First-principles data

Q: What does r2SCAN+U give for Cu1 O1 in P2_1/c, no. 14?
A: The enthalpy of formation is -0.77 eV per atom.
When Cu1 O1 (C2/c) is measured, the formation enthalpy is -157.32 kJ/mol (298 K).